Simulation summary

WVSiGe3 in Amm2 / PBEsol+DMFT / largest lasting moment of a d shell in the paramagnet 0.256 μB / largest instantaneous moment of a d shell 1.859 μB / mass enhancement of the quasiparticles 1.192
KNaAsH in P3m1, no. 156 / DFT (LDA) / formation energy -0.45 eV/atom
RbPbTlBr<sub>6</sub> in P312, no. 149 / r2SCAN+rVV10 / hole mass (harmonic mean over directions) 2.872 m_e
CaCuSi<sub>3</sub> in I4mm, no. 107, in the CaPtSi<sub>3</sub> lattice / DFT-r2SCAN / resistivity times mean free path, ρλ (along c) 54.84 10⁻¹⁶ Ω m²
Ba<sub>2</sub>LaTaO<sub>6</sub> in R-3, no. 148, uniaxial [1-100] strain of +1.6% / DFT-r2SCAN (remark: without LO-TO splitting) / highest zone-center phonon frequency 779 cm-1
Ag2AlBSe4 in I-4 / DFT-PBEsol / formation energy -0.31 eV/atom
beta-V2N in P-31m / PBEsol+DMFT / largest lasting moment of a d shell in the paramagnet 0.137 μB / largest instantaneous moment of a d shell 1.806 μB / mass enhancement of the quasiparticles 1.294
Ge<sub>13</sub>C in I-4m2, no. 119, -1% equibiaxial strain in (001) / DFT-r2SCAN (remark: without LO-TO splitting) / highest zone-center phonon frequency 484 cm-1
W<sub>3</sub>Mo<sub>6</sub>MnCr<sub>2</sub> in Imm2, no. 44 / MACE-MPA-0 (machine-learned potential) / formation energy 0.06 eV/atom
TiW3 in Immm / DFT-PBEsol / lowest optical phonon at the zone centre (negative if imaginary) 144.5 cm⁻¹
YAlO3 in Pnma, +1.2% uniaxial strain along [100] / DFT-r2SCAN / longest distance from Y to its first shell of neighbours 2.568 Å / mean transverse strain -0.309 %
V5Al in Cmmm / DFT-PBEsol / phonon-limited resistivity at 300 K 54.7 μΩ cm
CuY<sub>2</sub>ScN in P4/mmm, no. 123 / DFT-r2SCAN / formation energy -0.85 eV/atom
BaSr2CaO4 in Cmmm, -0.8% biaxial strain in the (001) plane / DFT-HSE06 / calculated band gap 4.18 eV
V<sub>2</sub>CAsP in P2/m, no. 10 / r2SCAN+D3(BJ) / formation energy -0.47 eV/atom
Y2N in R-3m / DFT-HSE06 / lowest optical phonon at the zone centre (negative if imaginary) 36.83 cm⁻¹